Computed values

gaseous ReS2⁻, triplet, anion of: rhenium disulfide by ωB97X-D3(BJ) -> distance from the rhenium centre to a ligand sulfur atom 2.124 Å, S-Re-S bond angle 145 °
amorphous InGaZnO_x (In/Ga/Zn molar ratio 4/1/1), In atom (bonded to 5 O; 3.09 Å from the defect) at interstitial H (charge -1; as H on metal; nearest metals In at 1.7 Å, In at 2.1 Å, In at 3.1 Å, Ga at 3.2 Å and Ga at 3.4 Å) by r²SCAN (remark: such values missed their lab check, which had only other elements; a learned potential made the glass; usually not the lowest form at this charge) -> ¹¹⁵In quadrupole coupling C_Q (eQV_zz/h) 225 MHz, quadrupole asymmetry parameter η 0.63
cubic SrTiO3 in Pm-3m, interstitial P by HSE06 (remark: this charge state isn't settled) -> distance between P and its nearest neighbor O in the +5 charge state 1.52 Å, distance between P and its nearest neighbor O in the +3 charge state 1.61 Å, distance between P and its nearest neighbor O in the -1 charge state 1.68 Å
N migration at Rh(111) (toward the bulk), weakest-bound atom of a 5.3 atoms/nm² N adlayer (3 per supercell), from its preferred adsorption site to its preferred subsurface site in the top 2.15 Å, others still adsorbed by rev-vdW-DF2 (remark: not checked against measurements) -> overall activation energy (no ZPE) 1.96 eV, ZPE(TS) − ZPE(IS) -0.01 eV, pre-exponential factor k0 of the rate coefficient at 300 °C 6.6e+12 s⁻¹
gaseous Me2NNH2, name: 1,1-dimethylhydrazine by ωB97X-D3(BJ) -> r_min(C–H bond) 1.092 Å, longest C-H bond 1.106 Å, C–N bond length 1.453 Å, nitrogen–nitrogen distance 1.420 Å, r_min(N–H bond) 1.013 Å, longest N-H bond 1.023 Å
OH⁻ + Sb DEA channel of gaseous Sb(OH) by r2SCAN-D4//ωB97X-D3(BJ) (remark: not checked against measurements) -> reaction threshold energy from thermochemistry at 0 K 1.43 eV
adsorbed Si3H8 + adsorbed Br → adsorbed SiH3SiH2SiH2 + adsorbed HBr on Si-terminated C54-TiSi2(111) by rev-vdW-DF2 (remark: this method missed its lab check) -> transition-state energy relative to the separately adsorbed reactants 1.13 eV
the reaction MoI4* + SiH3* → MoI3* + SiH3I* on Si-terminated hexagonal MoSi2(10-11) by harmonic transition-state theory on optB88-vdW//rev-vdW-DF2 (remark: the same calculation in rev-vdW-DF2 missed its lab check on barriers; the surface itself rearranges; close to its periodic image, so may depend on the cell's size; only an estimate, as no saddle converged; further bonds break past the saddle) -> common logarithm of the rate constant of the forward reaction in s⁻¹ per site, at 200 °C and unit coverages -1.3, common logarithm of the rate constant of the forward reaction in s⁻¹ per site, at 300 °C and unit coverages 1.2, common logarithm of the rate constant of the forward reaction in s⁻¹ per site, at 400 °C and unit coverages 2.9, log₁₀(k_−1/s⁻¹), reverse step, per site with θ = 1 for each reacting adsorbate, T = 300 °C 3.7
gas-phase reaction Al(CH3CH(CH3)O)(CH3)2 + cyclo[CH2SiH2CH2SiH2] → Al(CH2SiH2CH2SiH2CH3)(CH3CH(CH3)O)(CH3), second reactant: a molecular model of a carbosilane ring of two Si; surface modeled: a low-k organosilicate by ωB97M-V//ωB97X-D3(BJ) (remark: another of the model's groups binds in the highest saddle, which may lie too low) -> quantum tunnelling correction factor at 100 °C from the Eckart model for the highest transition state 1.1, quantum tunnelling correction factor at 200 °C from the Eckart model for the highest transition state 1, quantum tunnelling correction factor at 300 °C from the Eckart model for the highest transition state 1, quantum tunnelling correction factor at 400 °C from the Eckart model for the highest transition state 1
sinoite (disilicon dinitride oxide), B_Si defect, q = -1, point group C1 by HSE06 at r2SCAN's lattice -> boron–oxygen bond distance in the defect center 1.484 Å
O_i in the interfacial region of Si4O5N2 on Si(001), 5.0 Å into the amorphous Si4O5N2 from interface 2, bonded to 1 N + 1 Si at charge 0, bonded to 2 Si at charge -2 by HSE06 (remark: one site in one model; its depth differs with its charge; this method missed its lab check) -> thermodynamic charge-state transition energy (0/-2) from the top of the silicon valence band 0.56 eV, E_CBM(Si) − ε(0/-2) 0.57 eV, (0/-2) charge transition level above the VBM of amorphous Si4O5N2 2.93 eV, CTL (0/-2) depth below the a-Si4O5N2 CBM 3.08 eV
H-transfer step from adsorbed BHF to the Mo(321) surface, BHF* → BF* + H* by r2SCAN+rVV10//rev-vdW-DF2 (remark: the same calculation in rev-vdW-DF2 missed its lab check) -> reaction barrier measured from the adsorbed reactant 0.15 eV
iridium in Fm-3m, iron replacing iridium at the 60-degree (1/2)⟨110⟩ dislocation, b = 1/2⟨110⟩, line direction ⟨110⟩, slip plane (111), defect spacing of 8.1 Å along the line by PBEsol -> shortest interatomic distance to Fe in the bulk crystal 2.68 Å, Lowdin charge of Fe, bulk 0.45 e, local magnetic moment of Fe in the bulk host (Hirshfeld partitioning) 2.30 Bohr magnetons
germanium in Fd-3m, tin replacing germanium at the Shockley partial of 90° character, Burgers vector 1/6⟨112⟩, line along ⟨110⟩, glide plane (111), core structure: glide set, with the single-period reconstruction, one defect per 16.1 Å of line by r²SCAN (remark: this method missed its lab check in Si) -> dislocation binding energy of the defect with charge 0, positive if attractive 0.35 eV
Mo3Al in Pm-3n, Al_i defect, Al–Mo split dumbbell centred on a Mo lattice site, aligned close to ⟨011⟩ by r²SCAN -> relaxation volume in a 128-site supercell 22.6 Å3, Bader net charge of the aluminum interstitial 0.89 e
one carbon atom introduced into the amorphous Ta2N structure, in one cell, at the highest saddle of the easiest endless path, with nearby atoms Ta 1.99, Ta 2.12, Ta 2.21, Ta 2.30, Ta 2.31 Å away by r²SCAN (remark: a learned potential made the glass; no mode is imaginary here, as the unstable one also moves the host) -> vibrational frequency ν_min of C (lowest of 3 modes, fixed host) 166 1/cm, intermediate of the three vibrational eigenfrequencies of the C atom in a static host 519 1/cm, vibrational frequency ν_max of C (highest of 3 modes, fixed host) 786 1/cm
amorphous In-Ga-Zn oxide (In:Ga:Zn = 2:1:2), In atom (bonded to 6 O; 3.11 Å from the defect) at interstitial H (charge +1; as a hydroxyl; nearest metals Zn at 2.4 Å, Zn at 2.5 Å, In at 2.8 Å, Ga at 3.0 Å and In at 3.1 Å) by r²SCAN (remark: such values missed their lab check, which had only other elements; a learned potential made the glass) -> ¹¹⁵In quadrupole coupling C_Q (eQV_zz/h) 96 MHz, quadrupole asymmetry parameter η 0.58
boron-doped wurtzite AlN (12.5% of cation sites), zero stress, single Al42B6N48 SQS, homogeneous polarization switching via the nonpolar h-BN-like phase by r2SCAN+rVV10 (remark: not checked against measurements) -> polarization reversal barrier 291.5 meV per formula unit, energy difference between the reversed and initial states at fixed dopant positions 0.2 meV per formula unit
gaseous SbF2, name: antimony difluoride by r2SCAN-D4//ωB97X-D3(BJ) (remark: not checked against measurements) -> vertical ionisation energy (VIE) 8.78 eV, adiabatic IE 8.70 eV, vertical electron affinity 1.11 eV, adiabatic electron affinity EA_ad 1.27 eV, anion vertical detachment energy 1.37 eV
gaseous Ru(OAc)⁻, quintet, anion of: (acetato)ruthenium by ωB97X-D3(BJ) -> zero-point energy 1.371 eV, smallest harmonic wavenumber 34 1/cm, highest ν_harm 3160 1/cm
amorphous In-Ga-Zn oxide (In:Ga:Zn = 2:1:1), O atom (bonded to 1 In, 1 Ga and 1 Zn; 3.50 Å from the defect) at interstitial H (charge +1; as a hydroxyl; nearest metals Zn at 2.4 Å, Ga at 2.5 Å, In at 2.6 Å, In at 2.7 Å and In at 2.7 Å) by r²SCAN (remark: such values missed their lab check; a learned potential made the glass) -> NQCC C_Q for ¹⁷O 2.90 MHz, quadrupole asymmetry parameter η 0.72
gas-phase dissociative ionization e⁻ + HCOOMe → O2CH + CH3⁺ + 2 e⁻, parent molecule: methyl formate by PBE0-D3(BJ)//ωB97X-D3(BJ) -> reaction threshold energy from thermochemistry at 0 K 13.66 eV
diamond cubic Si in Fd-3m, Sb on Si's site next to interstitial C, charge +2, spin 1/2, about Cs symmetry, nucleus: Si with 4 Si at 2.33 to 2.36 Å, 3.36 Å from the atom with the most spin, mean of 2 alike by HSE06 -> Voronoi spin population of the atom 0.036 electrons, s contribution to the site's PAW-sphere spin magnetisation 0.003 electrons, net p-electron spin within the atom's projector augmented-wave sphere 0.015 electrons, Nd↑ − Nd↓ in the atom's PAW sphere 0.001 electrons
HZO in Pc, Cu_Hf defect, total spin moment of 3 μB in the 0 charge state and 2 μB in the -1 charge state by HSE06 (remark: the same atoms are lower as another defect; the spin is unsure; such energies were too low in their lab check) -> photon energy of vertical emission on electron capture at charge 0, if radiative 3.41 eV